Simulation summary

hydroxylated α-Al2O3(0001), with 15.3 bridging OH per nm², C atom (in C2F3O2; bonded to 3 F and C) of the adsorbed product of the step OH* + CF3COOH → O2CCF3* + H2O, coverage 0.73 per nm²
functional: r²SCAN+rVV10
remark: the product may have lower forms
shortest C-F bond distance: 1.33 Å
C-F bond length (max): 1.35 Å
bond distance R(C–C): 1.57 Å
height relative to the topmost heavy atom of the surface before adsorption: 2.6 Å